DFT results

r2SCAN+SOC predicts that AlGaSe₃ (space group Cc) has an enthalpy of mixing ΔH_mix from the I41md end members Ga₂Se₃ and Al₂Se₃ of 2.475 meV/atom.